DFT results

Within DFT-r2SCAN, Hf2Ge in #140 ((100)-plane biaxial strain: +3%, cell clamped out of plane) is found to have a mean nearest-neighbour distance of 2.810 angstrom, a shortest Ge–neighbor distance in the first coordination shell of 2.713 angstrom and a distance from germanium to the furthest atom in its first coordination sphere of 2.883 angstrom.
Within DFT-PBE, SrBaHf2O6 in Cmmm (on the lattice of SrBaTi2O6) is found to have a mean nearest-neighbour distance of 2.155 angstrom and an avg. NN distance at the Hf site (6 neighbors) of 2.001 angstrom.
Within DFT-PBE, Sr2ScTaO6 in #123 (+5.4% [110]/[001] shear strain) is found to have a mean nearest-neighbour distance of 2.140 angstrom, a shortest Sr–neighbor distance in the first coordination shell of 2.704 angstrom and a distance from strontium to the furthest atom in its first coordination sphere of 3.168 angstrom.
Within DFT-PBE, gallium phosphide (GaP) in #186 (constrained to the GaAs lattice) is found to have a mean nearest-neighbour distance of 2.484 angstrom and an avg. NN distance at the P site (4 neighbors) of 2.488 angstrom.